First-principles data

At the DFT (r2SCAN) level, a (110) film of SrLa4Ag5 (about 8 Å thick, with Au for the outermost Ag) shows a calculated band gap of 0.0 eV.
At the r2SCAN+SOC level, the neutral H interstitial in CaYPd6 (space group P-6m2) (24-atom cell, from the pure elements) shows an E_f of -0.6 eV.